| Crystal | Space group | Method | Result |
|---|---|---|---|
| CaAu3Ga2 | #194 | DFT (r2SCAN) | DOS at the Fermi level (SOC included) 0.29 per eV per atom |
| Y4Mg3Ir2 | #10 | DFT (r2SCAN) | DOS at the Fermi level (SOC included) 0.71 per eV per atom; cohesive energy per atom with spin-orbit coupling (SOC) 4.28 eV atom⁻¹ |
| La2RhAgBi4 | #115 | r2SCAN+rVV10 | DOS at the Fermi level (SOC included) 0.69 per eV per atom |
| La4Ir2Sn | #63 | DFT (r2SCAN) | DOS at the Fermi level (SOC included) 0.69 per eV per atom |
| ZrRhIrAl | #216 | DFT (r2SCAN) | DOS at the Fermi level (SOC included) 0.66 per eV per atom; cohesive energy per atom with spin-orbit coupling (SOC) 6.20 eV atom⁻¹ |
| TaFeSi | #189 | DFT (r2SCAN) | DOS at the Fermi level (SOC included) 0.42 per eV per atom; cohesive energy per atom with spin-orbit coupling (SOC) 6.11 eV atom⁻¹ |
| Ba2Au4Ga3Sb | #115 | DFT (r2SCAN) | DOS at the Fermi level (SOC included) 0.55 per eV per atom |
| Ca3LaAu4 | #229 | DFT (r2SCAN) | DOS at the Fermi level (SOC included) 0.58 per eV per atom |
| Sc3IrAg2 | Cmmm | DFT (r2SCAN) | DOS at the Fermi level (SOC included) 0.59 per eV per atom |
| Sr2PdPt3As4 | #115 | DFT (r2SCAN) | DOS at the Fermi level (SOC included) 0.57 per eV per atom |
| half-Heusler NbCoSb | - | DFT (r2SCAN) | DOS at the Fermi level (SOC included) 1.15 per eV per atom |
| Hf4PdPt | #123 | DFT (r2SCAN) | DOS at the Fermi level (SOC included) 0.51 per eV per atom |
| Tl3Cr2PuS6 | #12 | DFT (r2SCAN) | DOS at the Fermi level (SOC included) 0.25 per eV per atom |
| Zr5Ru4Pt | #123 | DFT (r2SCAN) | DOS at the Fermi level (SOC included) 0.61 per eV per atom; cohesive energy per atom with spin-orbit coupling (SOC) 6.50 eV atom⁻¹ |
| NiRhIr | Imm2 | DFT (r2SCAN) | DOS at the Fermi level (SOC included) 1.28 per eV per atom; cohesive energy per atom with spin-orbit coupling (SOC) 5.40 eV atom⁻¹ |
| LaAuSn2 | #71 | DFT (r2SCAN) | DOS at the Fermi level (SOC included) 0.38 per eV per atom |
| ZrMnSb2 | #12 | DFT (r2SCAN) | DOS at the Fermi level (SOC included) 0.39 per eV per atom |
| YSn4 | #74 | DFT (r2SCAN) | DOS at the Fermi level (SOC included) 0.42 per eV per atom |
| TlCe2S6 | #71 | r2SCAN+rVV10 | DOS at the Fermi level (SOC included) 0.53 per eV per atom |
| Ba3Rh2Au2 | #12 | DFT (r2SCAN) | DOS at the Fermi level (SOC included) 0.37 per eV per atom |
| Ba3Ag4Sn8 | #12 | DFT (r2SCAN) | DOS at the Fermi level (SOC included) 0.28 per eV per atom |
| Na2CaZnBi2 | #26 | r2SCAN+rVV10 | DOS at the Fermi level (SOC included) 0.005 per eV per atom |
| Ta3V8W | #156 | DFT (r2SCAN) | DOS at the Fermi level (SOC included) 0.55 per eV per atom; cohesive energy per atom with spin-orbit coupling (SOC) 5.72 eV atom⁻¹ |
| HfNi4Rh | #216 | DFT (r2SCAN) | DOS at the Fermi level (SOC included) 0.76 per eV per atom; cohesive energy per atom with spin-orbit coupling (SOC) 5.32 eV atom⁻¹ |